We ran vdW-DF on a (100)-oriented surface of tetragonal Zr₂Ni₂Sn in P4₂/mnm, #136 (10.5 Å film) (remark: doubtful: it includes the strain energy of another functional's geometry) and found that its surface formation energy is 1.78 J/m².

We ran r²SCAN on a neutral Co vacancy in Fe2Co in I4/mmm (27-atom cell) and found that its average displacement of first-nearest-neighbor atoms away from the defect site is -0.076 Å and its maximum atomic displacement in the host lattice is 0.076 Å.

We ran PBEsol on monoclinic Rh₃Ni₂CuAl₆ in C2/m, #12 and found that its average volume per atom is 12.7 Å^3/atom.

We ran HISS on the (100) surface of Sr2MgSb2 in Cmc21 (4.7 Å film) and found that its VBM depth below vacuum is 4.08 eV.

When rhombohedral BeCd₃Te₃Se in R3m, #160 is calculated with HSE06, the theoretical density is 5.590 g/cm^3, the average distance from each atom to its closest neighbor is 2.516 Å, the a-axis length is 8.823 Å, the unit-cell parameter c is 10.68 Å, the mean shortest distance from Se to any other atom is 2.274 Å and the mean shortest distance from Te to any other atom is 2.487 Å.

We ran PBEsol on a (001)-oriented surface of orthorhombic ZrPdSb in Pnma, #62 (11.9 Å film) and found that its surface formation energy is 1.65 J/m².

We ran PBEsol on a (001) thin film of RhAsTe (about 12 Å thick) and found that its E_vac − E_CBM is 4.70 eV.

When SrHBr2 in Pm is calculated with r²SCAN, the mean nearest-neighbour (NN) distance of strontium for a coordination number of 7 is 3.088 Å.